{"formula": "3C-carborundum", "case": "interstitial Pt (Ptᵢ), charge +2, defect conc. 1E20 cm-3, w/o free-carrier scattering", "xc": "HSE06 (partly with r²SCAN force constants) + T-matrix and Boltzmann transport", "remark": "the same calculation in r2SCAN missed its lab check on dopants that give free carriers; the defect's scattering is probably a little low; may not be converged in the phonon mesh; from a small supercell, whose images affect the defect strongly", "lattice thermal conductivity at 300 K (with only the defect's force-constant change, as if it had no mass) [W/(m K)]": 249}